| Crystal | Symmetry | System | Theory | Remark | Result |
|---|---|---|---|---|---|
| bare Mo(110) surface | - | reaction Hf(MeCp)2Me(OMe) → Hf(MeCp)2(OMe)* + Me* (Hf(MeCp)2Me(OMe) = methoxo(methyl)bis(methylcyclopentadienyl)hafnium), 1.12 nm² cell | rev-vdW-DF2//r2SCAN+rVV10 | r2SCAN+rVV10 missed its lab check on barriers; crowded by its periodic images; the adsorbed molecule has a nearly broken bond | ETS − EIS, with the adsorbed state as initial state (IS) 0.98 eV |
| gas-phase dissociative electron attachment e⁻ + Sn(CH2tBu)Cl3 → Sn(CH2tBu)Cl2 + Cl⁻ | - | - | ωB97M-V//ωB97X-D3(BJ) | not checked against measurements | 0 K thermochemical threshold energy 0.19 eV |
| AlH(CH3)* dissociation to Al(CH3)* + H* on the CoAl(110) surface exposing both Al and Co | - | - | RPBE//rev-vdW-DF2 | this method puts whole depositions too far uphill | reaction energy for separately adsorbed reactants and products -0.11 eV |
| HF attack in aqueous solution that breaks the Si–Si bond of SiHF-Si on a (100)-type edge of a ten-atom silicon cage passivated with hydrogen | - | 3 further explicit waters, etchant at 1 mol/L, associative path | LC-ωPBE-D3(BJ)/SMD//B3LYP-D4 | this method missed its lab check; the change with temperature is unreliable; B3LYP-D4 and ωB97M-V disagree, so the saddle may be misplaced | log10 of the pseudo-first-order Eyring rate constant per bond in s⁻¹ at 80 °C and 1 mol/L etchant -1.4 |
| Pt in place of one Si atom in the top plane of the Si-terminated ZrSi2(021) surface | - | axes c < a < b | rev-vdW-DF2 | this method missed its lab check on pure metals | Pt_Si defect formation energy with chemical potentials from solid Pt and solid Si 0.12 eV; segregation energy relative to the equivalent site 5.6 Å below the surface (negative if this site is favored) -0.28 eV |
| the reaction OH* → H* + O* on Si-terminated tetragonal MoSi2(112) precovered with 12.1 O per nm² | - | 1.24 nm² cell | optB88-vdW//rev-vdW-DF2 | not checked against measurements; the surface itself rearranges; the layer rearranges into a higher form than its reference, and a lower one may exist; the layer has a lower arrangement that the search missed; may include a further rebuilding of the surface | reaction energy for separately adsorbed reactants and products 0.93 eV |
| Nb substitutional at the W site of freestanding single-layer 2H-WS2 | - | - | r2SCAN+rVV10 | - | thermodynamically stable charge state with the Fermi level at mid-gap -1 e |
| (101) face of alpha-cristobalite SiO2 carrying 4.9 hydroxyls per square nanometre as single silanols | - | C atom (in C10H23MoN3; bonded to 3 H and C; one of 6 alike) of the adsorbed product of the step O-Mo(NtBu)2(NMe2)* + O → O-Mo(NtBu)2(NMeCH2)* + OH (earlier: Mo(NtBu)2(NMe2)2 binds at O-H and loses NMe2 as HNMe2), coverage 0.61 per nm² | PBEsol ΔSCF on r2SCAN+rVV10 geometries | its lab check passed, but had no case like this; the product may have lower forms | C 1s XPS peak position on a binding-energy scale zeroed at the adsorbate-free surface's vacuum level and calibrated with one measured line 289.93 eV |
| hexagonal NbSi2(10-11) | P6_422, no. 181 | outer planes as cut: Si/Si/Si/NbSi at depths of 0.0/0.1/0.7/1.2 Å | optB88-vdW//rev-vdW-DF2 | not checked against measurements | surface energy σ (at mid-range chemical potentials) 2.01 J/m² |
| molecular H2 trapped interstitially in an amorphous In/Ga/Zn oxide, In:Ga:Zn = 1:3:6 | - | mean over sites beside voids | DD-PBE0 | a learned potential made the glass; not checked against measurements | minimum energy barrier for a single hop from H2 to one H on a metal atom plus a hydroxyl, charge 0 0.52 eV; minimum energy barrier for one H2 hop to another site at charge 0 0.96 eV |
| gaseous Ga(OH)2⁺ | - | singlet, cation of: dihydroxogallium | ωB97X-D3(BJ) | - | Hirshfeld charge q(Ga) 1.09 e; net charge of each hydroxo group from Hirshfeld population analysis -0.04 e |
| Ge_Ga + H near the interface of amorphous Al2O3 on amorphous InGa3Zn2O8 | - | 2.1 Å into the amorphous InGa3Zn2O8 from interface 1 | HISS | one site in one model; one charge is only metastable; the glass itself may hold the carrier; includes a wider rearrangement of the stack; the same calculation in HSE06 missed its lab check | E(+2/+1) − EV, with EV of amorphous InGa3Zn2O8 4.48 eV |
| adsorbed Ta(CH3)Br4 + adsorbed H → adsorbed TaBr4 + adsorbed CH4 on Al-terminated Al3Ta(110) | - | - | harmonic transition-state theory on optB88-vdW//rev-vdW-DF2 | the same calculation in rev-vdW-DF2 missed its lab check on barriers | 300 °C reverse rate constant per site at unit coverages, log10(k/s⁻¹) -6.5 |
| cubic AlRh | Pm-3m, no. 221 | free-standing 1.05 nm thick (110) film, 5 atomic layers, 300 K, current along [1-10] | PBEsol + non-self-consistent spin-orbit coupling on rescaled r2SCAN geometries | not checked against measurements | ballistic conductance per unit width for a Fermi level shift of -0.2 eV 5.81 G₀/nm; ballistic conductance per unit width for a Fermi level shift of -0.1 eV 5.26 G₀/nm; ballistic conductance per unit width for a Fermi level shift of +0.1 eV 4.75 G₀/nm; ballistic conductance per unit width for a Fermi level shift of +0.2 eV 5.48 G₀/nm |
| tetragonal Al3Ti | I4/mmm, no. 139 | vacancy-mediated migration of Ni, on Al's site, paired with a vacancy of Al | r2SCAN | not checked against measurements; the host rearranges differently round the pair and the lone vacancy | binding energy of the solute–vacancy pair (positive values mean binding) 0.31 eV |
| reaction RhCl(CO)2* + B* → Rh(CO)2* + BCl* on the Rh(211) surface | - | - | r2SCAN+rVV10//rev-vdW-DF2 | the same calculation in rev-vdW-DF2 missed its lab check; a lower path, on which other bonds change too, may exist; the barrier may be too low, as DFT didn't follow the whole path; the slab's lower magnetic state isn't used | activation energy relative to the separately adsorbed reactants 1.45 eV |